Computed values

*Al(CH3O)Cl → *AlCl + *CH3O on the Al-terminated (110) facet of Al3Ta
functional: harmonic transition-state theory on r2SCAN+rVV10//rev-vdW-DF2
remark: the same calculation in rev-vdW-DF2 missed its lab check on barriers; the saddle has no imaginary mode on a rigid slab
log10 of the forward rate constant in s⁻¹ at 200 °C: 3.9
log10 of the forward rate constant in s⁻¹ at 300 °C: 5.4
log10 of the forward rate constant in s⁻¹ at 400 °C: 6.5
base-10 logarithm of the per-site reverse rate constant in s⁻¹ at 300 °C and unit coverages: 12.8

Zn-O bond-breaking step in the etching of In, Ga, Zn or Sn oxide (e.g. IGZO or ITO, modeled by the Zn(OH)(H2O)2-OGa(OH)2(H2O) cluster) by aqueous HF2⁻, 3 further explicit waters, etchant at 1 mol/L, a path on which the metal first binds the new group
functional: ωB97M-V/SMD//B3LYP-D4
remark: this method missed its lab check; the change with temperature is unreliable; the metal has fewer neighbors than in many solids, so may react far more easily than its film; the metal may hold too few waters; ωB97M-V's barriers on metals are below measured ones; forms with a further bridge, which can be much lower, were left out
maximum Gibbs energy rise from the reactants or any minimum to a later transition state at 80 °C: 14.1 kJ/mol
decadic logarithm of the Eyring–Polanyi rate per bond in s⁻¹ at 80 °C with etchant at 1 mol dm⁻³: 10.8

reaction Ti(cyclo[CCHCHCHCH])(N(CH3)2)3* → Ti(N(CH3)2)3* + cyclo[CCHCHCHCH]* on Si-terminated C49-TiSi2(021) (axes a < c < b)
functional: RPBE//rev-vdW-DF2
activation energy from the adsorbed reactant: 1.08 eV

Ru(acac)3* → Ru(acac)2* + acac* on Ru(10-15), acac: acetylacetonate
functional: rev-vdW-DF2
remark: this method puts whole depositions too far uphill
reaction energy for separately adsorbed reactants and products: -1.65 eV

low quartz (SiO2), Hf-H pair (Hf_Si–H_i), net spin 1 μB at charge 0 and 0 μB at charge -1, in a metastable form at charge 0
functional: DD-r2SCAN
remark: one charge is never the lowest (negative U); one vibration describes it poorly; such barriers missed their lab check, and real ones can be far lower
classical electron capture barrier at charge 0 from the configuration coordinate diagram: 0.65 eV
Eb (Marcus), electron capture, q = 0: 0.42 eV
Eb (Marcus), hole capture, q = -1: 0.95 eV

AlClI(ads) → AlCl(ads) + I(ads) on RhAl(110) with mixed Al/Rh termination
functional: optB88-vdW//rev-vdW-DF2
remark: this method puts whole depositions too far uphill; a pose with a barely broken bond is lower
reaction energy for separately adsorbed reactants and products: -0.58 eV

a bilayer of α-In2Se3 (fourfold side down) on α-In2Se3 (fourfold side up) sliding from AcBbA BcCaB to AcBbA CaAbC stacking, under a vertical pressure of 0.5 GPa, sites lettered from the bottom, anions in capitals
functional: DFT (LDA)
remark: not checked against measurements; a layer's own planes slip at some shifts, so it may keep its form only by symmetry
in-plane lattice constant held at the single-layer value: 3.982 Å
change in the electrostatic potential offset (upper vacuum plateau minus lower): 31.6 mV
switchable P_2D (half the absolute change in vertical dipole per area): 0.140 pC/m
critical shear stress for interlayer sliding: 455 MPa

amorphous indium gallium zinc oxide with an atomic ratio of In:Ga:Zn = 4:2:3, O atom (bonded to 1 In, 1 Ga and 2 Zn at 1.91 to 2.25 Å), defect-free, quenched sample 6
functional: HSE06 on r2SCAN geometries
remark: such values missed their lab check; a learned potential made the glass
¹⁷O NMR quadrupolar coupling parameter C_Q: -2.67 MHz

CH3C(C)CH3(ads) → CH3C(C)CH2(ads) + H(ads) on NiAl(110) with mixed Al/Ni termination
functional: rev-vdW-DF2
remark: the surface itself rearranges
length of the breaking C-H bond in the transition state: 1.53 Å
absolute value of the transition-state imaginary frequency, frozen slab: 1015 cm-1
net Bader charge on the adsorbate in the activated complex: -1.26 e
ZPVE correction to the forward barrier height: -0.13 eV

(2×1)-reconstructed Si(100) carrying one Br on every dimer atom, etch step (*Si)2(*SiBr)SiBr + HBr(g) → (*Si)(*SiBr)SiBr2 + *SiH (HBr breaking the Si-Si back bond), 1.18 nm² cell
functional: transition-state theory on r2SCAN+rVV10
remark: this method missed its lab check on barriers; a higher saddle may lie on the way; other bonds change too
log10(rate/s⁻¹) per free site, from the gas at 1 Torr and 25 °C: -30.8
log10(rate/s⁻¹) per free site, from the gas at 1 Torr and 250 °C: -16.5
log10(rate/s⁻¹) per free site, from the gas at 1 Torr and 600 °C: -8.8
common logarithm of the elementary-step rate constant in s⁻¹ at 25 °C, referenced to the adsorbed state: -24.8
common logarithm of the elementary-step rate constant in s⁻¹ at 250 °C, referenced to the adsorbed state: -9.3

gas-phase reaction ZnCl(OtBu) → ZnCl + OtBu
functional: PBE0-D3(BJ)
Zn-O bond length to the leaving ligand in the reactant: 1.757 Å
total Wiberg-Mayer bond order to the leaving ligand: 0.48
relaxed force constant of the cleaved bond, before cleavage: 356 N/m
sum of Bader atomic charges over the leaving ligand in the reactant: -0.59 e
electronic dissociation energy to unrelaxed fragments: 349 kJ/mol

the gas-phase dissociative ionization e⁻ + PH2I → PHI + H⁺ + 2 e⁻
functional: B2GP-PLYP-D3(BJ)//ωB97X-D3(BJ)
remark: not checked against measurements
thermodynamic threshold (T = 0 K): 16.74 eV

low-density non-crystalline InGaZnO4 (mass density 5.24 g/cm³), Zn atom (bonded to 4 O; 3.25 Å from the defect) at interstitial H (charge -1; as a hydroxyl; nearest metals Zn at 2.7 Å, In at 2.8 Å, Ga at 2.8 Å, In at 3.0 Å and Zn at 3.1 Å)
functional: DFT-r2SCAN
remark: not checked against measurements; a learned potential made the glass; metals trap two of the electrons, and in HSE06 such forms are almost never as stable as charge +1; includes a lasting rearrangement of the glass; without the cell's charged background, about 0.2 eV higher per unit of positive charge; with the core hole its sign may differ
Zn 1s BE shift (initial state only) vs. mean Zn BE of the defect-free film: -0.34 eV
Zn 1s binding energy shift in the initial-state approximation, relative to the same atom without the defect: 0.01 eV

hydroxylated m-HfO2(-111) (2.3 terminal OH nm⁻², 2.3 bridging OH nm⁻²), reaction O-H* + Si(nPr)(OMe)3 → O-Si(nPr)(OMe)2* + MeOH (first ligand exchange), 1.31 nm² cell
functional: rev-vdW-DF2//r2SCAN+rVV10
remark: r2SCAN+rVV10 missed its lab check on barriers; a lower path may exist
ΔE‡ (from the adsorbed state): 0.68 eV
TS energy vs. separated reactants: -1.07 eV
activation energy of the reverse reaction starting from the adsorbed products: 1.25 eV
maximum uphill energy along the full pathway through desorption, from any state to any later one: 1.04 eV

amorphous Al2O3 with 7.2 OH per nm², reaction [CH3S]* + MoO2Cl2 → Cl* + [CH3S]MoO2Cl at a full inhibitor layer of methanethiol (bound by MeSH + OH* → CH3S* + H2O; 4.5 per nm²), less one molecule per cell,, 1.11 nm² cell
functional: r2SCAN+rVV10
remark: one patch of a glass that a learned potential made; the slab has a lower form
Mo–S distance between the reacting atoms in the transition state: 2.45 Å
Cl–Al distance between the reacting atoms in the transition state: 2.73 Å
Mo–Cl distance between the reacting atoms in the transition state: 2.54 Å
S–Al distance between the reacting atoms in the transition state: 2.42 Å

NH2/NH3-terminated AlN(0001) (3:1, one adsorbate on each top Al atom), surface N atom (bonded to 2 H and Al, and to Hf of the adsorbate; donating 2 H bonds to N; 0.1 Å below the adsorbate-free surface's top heavy atom; one of 3 alike) beside intact adsorbed HfCl4, coverage 1.00 per nm²
functional: r2SCAN+rVV10
remark: the slab has an unscreened polarization field
r(N-H): 1.02 Å
r(N-Al): 1.88 Å
N–Hf bond length to the adsorbate: 2.33 Å
H···N length of the shortest donated hydrogen bond: 2.33 Å

β-Si3N4 [No. 176], Ti interstitial defect, charge +1, spin 3/2, about S6 symmetry, nucleus: Si with 4 N at 1.73 to 1.74 Å, 5.75 Å from the atom with the most spin, mean of 6 alike
functional: r2SCAN on HSE06 geometries
local spin population from Voronoi analysis: 0.001 electrons

amorphous In-Ga oxide (In:Ga = 1:2), Ga atom (bonded to 4 O; to 5 O without the defect; 3.95 Å from the defect) at an O vacancy holding one H (charge -1; as H on metal; the missing O was bonded to 2 In and 2 Ga; nearest metals Ga at 1.9 Å, Ga at 2.4 Å, In at 2.5 Å, In at 2.6 Å and In at 2.7 Å)
functional: DFT-r2SCAN
remark: not checked against measurements; a learned potential made the glass; metals trap two of the electrons, and in HSE06 such forms are almost never as stable as charge +1; without the cell's charged background, about 0.2 eV higher per unit of positive charge; with the core hole its sign may differ
Ga 1s BE shift (initial state only) vs. mean Ga BE of the defect-free film: -0.01 eV
Ga 1s binding energy shift in the initial-state approximation, relative to the same atom without the defect: 0.46 eV

diamond (C), Mg interstitial defect, neutral, 1e20 defects/cm³
functional: HSE06 (partly with r2SCAN force constants) + T-matrix and Boltzmann transport
remark: the same calculation in r2SCAN missed its lab check; from a small supercell, whose images affect the defect strongly
lattice thermal conductivity at 300 K with a boundary scattering length of 20 nm: 56.2 W/(m·K)
lattice thermal conductivity at 300 K with a boundary scattering length of 100 nm: 128 W/(m·K)
lattice thermal conductivity at 300 K with a boundary scattering length of 1000 nm: 228 W/(m·K)

tetragonal CuAl2 [No. 140], substitutional Pt impurity at the Al site
functional: RPBE + defect scattering theory
remark: not checked against measurements
orientationally averaged specific residual resistivity (dilute limit): 6.93 μΩ cm per at.%

gaseous GaH(NMe2)⁻, singlet, anion of: (dimethylamido)hydridogallium
functional: ωB97X-D3(BJ)
energy of zero-point vibrations: 2.332 eV

vacuum-separated ZrO2 (100) slab containing 6 cation planes and constructed from the nonpolar orthorhombic structure (space group Pbcn), indexed on a 5.0 × 5.6 × 5.2 Å cell, with 2 H2O taken up on each face per 29 Å² cell
functional: r2SCAN+rVV10
remark: not checked against measurements; the Pbcn crystal isn't quite a minimum; sensitive to the arrangement of H
absolute value of the vacuum-level discontinuity across the film: 0.00 eV
ionisation potential shift relative to the clean slab (measured from the bulk valence band maximum, averaged over the two faces): -1.95 eV

SiGe (F-43m) with B on 0.926% of the Ge sites (2.2×10²⁰ cm⁻³), ordered alloy, periodic array of neutral dopants, at the undoped r2SCAN lattice, no spin-orbit coupling
functional: LAK on r2SCAN geometries
remark: not checked against measurements
hole Fermi energy Ev − EF of the undoped host at equal hole density in the rigid-band approximation: 0.134 eV
DOS at the Fermi level in the rigid-band approximation (undoped host, same hole density): 2.5e+21 per eV per cm³

bare Mo(110), ordered monolayer of the carboxylic acid C12H24O2 (R-COOH → RCOO* + ½ H2, R = undecyl), 4.77 molecules per nm², 1 per cell
functional: r2SCAN+rVV10 on rev-vdW-DF2 geometries
remark: this kind of calculation missed its lab check; such changes were mostly too negative; a carboxylate has bent over, and binds through its carbon too
work function shift ΔΦ on coating: -0.85 eV